| Compound | Space group | Theory | Magnetic moment [μB per atom] | expt. |
|---|---|---|---|---|
| MgCu2-type YFe<sub>2</sub> | - | BEEF-vdW | 1.18 | saturation moment per atom 0.97 μB |
| Pd<sub>2</sub>TiIn | Fm-3m | SCAN | 0.00 | - |